{"formula": "Hf₄Nb₄Ni₃Pd", "sg": "I4mm", "xc": "HSE06 hybrid DFT", "density of states within about 0.4 eV of the Fermi level [states/eV per atom]": 0.609}
{"formula": "WN (tungsten mononitride)", "sg": "P6₃mc", "xc": "HISS", "remark": "doubtful: it includes the strain energy of another functional's geometry", "energy relative to the Cm structure [meV/atom]": 462.8}
{"formula": "Nb₃V₂", "sg": "Fmmm", "xc": "GGA-PBEsol", "density of states within about 0.4 eV of the Fermi level [states/eV per atom]": 1.500, "highest zone-centre vibration of the computed cell [cm⁻¹]": 236.8}
{"formula": "Mg₂SeTe", "sg": "P4/mmm", "xc": "r2SCAN meta-GGA", "lattice constant a [Å]": 4.054, "lattice constant c [Å]": 5.711, "density [g/cm³]": 4.515, "mean distance to the nearest neighbour [Å]": 2.855}
{"formula": "YAlF₆", "sg": "Fm3̄m", "xc": "DD-RSH-CAM", "calculated smallest direct gap [eV]": 14.50}
{"formula": "pyrite-type SiP2", "sg": "Pa-3", "xc": "GGA-PBEsol", "calculated band gap [eV]": 0.00, "observed": "SiP2 (phase not stated): band gap 2.0 eV"}
{"formula": "PtGe2", "sg": "Pnnm", "case": "-2% biaxial strain in the (001) plane", "xc": "r2SCAN meta-GGA", "lowest optical phonon at the zone centre (negative if imaginary) [cm⁻¹]": 80.62}
{"formula": "Zr3In2Si", "sg": "P4/mmm", "xc": "r2SCAN meta-GGA", "density of states within about 0.2 eV of the Fermi level [states/eV per atom]": 0.552, "Drude plasma energy (mean over directions) [eV]": 4.246, "Drude plasma energy (in the basal plane) [eV]": 5.034, "Drude plasma energy (along c) [eV]": 1.849, "resistivity times mean free path, ρλ (mean over directions) [10⁻¹⁶ Ω m²]": 15.95, "resistivity times mean free path, ρλ (in the basal plane) [10⁻¹⁶ Ω m²]": 11.58}
{"formula": "AgIn₂AsSe₂", "sg": "I4̄m2", "xc": "GGA-PBEsol", "calculated band gap [eV]": 0.00}
{"formula": "SrYAl₂Ga₂", "sg": "Imm2", "xc": "SevenNet-l3i5 (machine-learned potential)", "volume [Å³ per atom]": 21.6}
{"formula": "In2Ga2S2TeSe", "sg": "Pm", "xc": "r2SCAN meta-GGA", "remark": "doubtful: it relaxed to a cell whose proportions differ from the given one's by over 8%", "volume [Å³ per atom]": 26.8}
{"formula": "La₃YBi₄", "sg": "Cmmm", "xc": "HSE06 hybrid DFT", "elastic Debye temperature [K]": 200.2}
{"formula": "CsCO₃", "sg": "R3̄c", "xc": "HISS", "volume [Å³ per atom]": 23.7}
{"formula": "PdAuNiSn", "sg": "P3m1", "xc": "SCAN", "density of states within about 0.2 eV of the Fermi level [states/eV per atom]": 0.468, "mean Fermi velocity [10⁵ m/s]": 4.988}
{"formula": "Sc₂ZrGaC", "sg": "P4/mmm", "case": "in the Sc₂TiGaC lattice", "xc": "r2SCAN meta-GGA", "mean distance to the nearest neighbour [Å]": 2.339, "mean distance from the Zr site to its 2 nearest neighbours [Å]": 2.104}
{"formula": "KLi₂SbS₄", "sg": "I4̄2m", "xc": "r2SCAN meta-GGA", "volume [Å³ per atom]": 24.0}